We ran LDA on Cs₂FGaH₅Li (No. 8) (remark: doubtful: the cell and its end members may not have kept one structure) and found that its ΔE_mix vs. P3̄m1 Cs₂LiGaF₆ and P3̄m1 Cs₂LiGaH₆ is -17.67 meV atom⁻¹.